First-principles data

## magnesium aluminum boride (MgAl<sub>2</sub>B<sub>6</sub>) [R-3m, No. 166]
HSE12 results
remark: doubtful: it includes the strain energy of another functional's geometry
energy of mixing from AlB2 and MgB2 in the P6/mmm structure: -46.23 meV/atom